With GGA-PBEsol, we obtain for wurtzite gallium nitride (+1.2% strain applied along the [1-100] axis) a strain energy of 1.387 meV atom⁻¹ and a uniaxial stress (+ tensile, − compressive) of 3.420 GPa.